{"formula": "SnRhTh", "sg": "P6̄2m", "xc": "PBEsol with spin–orbit coupling", "phonon energy below which half of the resistivity at 77 K lies [meV]": 9.7}
{"formula": "Ga2SiS", "sg": "I-42d", "case": "at 600 K", "xc": "r²SCAN", "frequency below which heat is carried (50%) [cm-1]": 46, "frequency below which heat is carried (90%) [cm-1]": 111}